DFT results

According to TASK, a near-interfacial V_Si center in a HfSiO₄-on-Si(001) stack (0.4 Å into the Si from interface 1, the upper (001) face of Si against HfSiO4, at a site bonded to 2 O + 2 Si) (remark: one site in one model; one charge is only metastable; includes a wider rearrangement of the stack; not converged with the cell's size; the same calculation in HSE06 missed its lab check) has a transition level above valence band of Si (0/-1) of 1.13 eV. According to DFT-r2SCAN, an O vacancy with added H near the interface of SiO2 on Si(001) (1.1 Å into the amorphous SiO2 from interface 1) (remark: one site in one model; one charge is only metastable; the passivant doesn't stay bonded at the defect; the same calculation in HSE06 missed its lab check) has a transition level above valence band of Si (+3/+1) of -1.60 eV. According to DFT-r2SCAN, a missing oxygen atom with 2 added fluorine atoms near the Si(001)/Si₄O₅N₂ interface (0.6 angstroms inside the silicon from interface 2) (remark: one site in one model; one charge is only metastable; a nearby site is lower; a lower state of another sort isn't counted; the same calculation in HSE06 missed its lab check) has a transition level above valence band of Si (+2/+1) of -0.24 eV and a transition level above valence band of Si (+2/0) of -0.41 eV. At the DFT-HSE06 level, a near-interfacial V_Si center in a Si₃N₄-on-Si(001) stack (d = 3.8 Å into Si from interface 1, 4 bonded Si neighbours) (remark: one site in one model; the defect moves or rebonds away from this site; includes a wider rearrangement of the stack; its rebonding leaves an atom further out short of a bond; not converged with the cell's size; this method missed its lab check) shows a transition level above valence band of Si (-1/-2) of 0.98 eV, a transition level below conduction band of Si (-1/-2) of 0.15 eV, a transition level above valence band of amorphous Si3N4 (-1/-2) of 2.51 eV and a transition level below conduction band of amorphous Si3N4 (-1/-2) of 1.93 eV.